Simulation summary

At the rev-vdW-DF2 level, an ordered monolayer of the alkyne C8H6 (R-C≡CH → RCC* + ½ H2, R = phenyl) on bare Mo(110) surface (1-molecule cell, 3.58 molecules/nm²) (remark: this kind of calculation missed its lab check; such changes were mostly too negative) shows a coating-induced work function change of -0.73 eV.

According to rev-vdW-DF2, an ordered monolayer of the carboxylic acid C3H6O2 (R-COOH → RCOO* + H*, R = ethyl, H* on a surface anion) on pristine (111) face of Cu2O (3-molecule cell, 4.84 molecules/nm²) (remark: this kind of calculation missed its lab check; such changes were mostly too negative; a non-stoichiometric surface may be more stable; not every molecule is bonded to the surface; protons moved, so the layer isn't quite the equation's product; includes a rearrangement of the surface) has a work function change upon coating (vacuum level shift, no band bending) of -1.17 eV.

According to r2SCAN+rVV10 on rev-vdW-DF2 geometries, an ordered monolayer of the amine C8H19N (R-NH2 → RNH2*, R = octyl) on clean monoclinic WO3(001) (1-molecule cell, 1.84 molecules/nm²) (remark: this kind of calculation missed its lab check; such changes were mostly too negative) has a work function change upon coating (vacuum level shift, no band bending) of -1.28 eV.

According to optB88-vdW on rev-vdW-DF2 geometries, an ordered monolayer of the thiol C10H5F17S (R-SH → RS* + H*, R = 1H,1H,2H,2H-perfluorodecyl, H* on a surface anion) on clean monoclinic ZrO2(-111) (3-molecule cell, 3.38 molecules/nm²) (remark: this kind of calculation missed its lab check; such changes were mostly too negative; protons moved, so the layer isn't quite the equation's product) has a work function change upon coating (vacuum level shift, no band bending) of 0.42 eV.